Computed values

compound, symmetry, system, theory, remark, A_iso(¹⁷⁷Hf) [MHz], dipolar ¹⁷⁷Hf hyperfine coupling constant T (A∥ = a_iso + 2T) [MHz]
monoclinic HfO2, P21/c, "In on Hf's site next to N on O's site, charge +3, spin 1/2, on the O site with 3 Hf at a mean 2.08 Å, about C1 symmetry, nucleus: Hf with 7 O at 2.03 to 2.31 Å, 3.1 Å from the atom with the most spin", DD-PBE0 on HSE06 geometries, the isotropic part lacks core polarization, 22.0, 2.00